* MgLa2GeO6 (R-3), +3% uniaxial strain along [11-20]: PBEsol E_strain 7.275 meV/atom, uniaxial stress σ (positive in tension) 6.729 GPa